PBE0-D3(BJ) run on gas-phase reaction Zr(CH2Ph)(NMe2)3 → Zr(NMe2)3 + CH2Ph finished: Zr-C distance to the leaving ligand in the reactant = 2.297 Å, total Wiberg-Mayer bond order to the leaving ligand = 0.66, relaxed force constant of the bond that breaks = 145 N/m, Bader charge on the leaving ligand in the reactant = -0.61 e, electronic dissociation energy to unrelaxed fragments = 330 kJ/mol
PBE0-D3(BJ) run on gas-phase reaction Zr(iBu)(OMe)3 → Zr(OMe)3 + iBu finished: Zr-C distance to the leaving ligand in the reactant = 2.254 Å, total Wiberg-Mayer bond order to the leaving ligand = 0.81, relaxed force constant of the bond that breaks = 164 N/m, Bader charge on the leaving ligand in the reactant = -0.55 e, electronic dissociation energy to unrelaxed fragments = 332 kJ/mol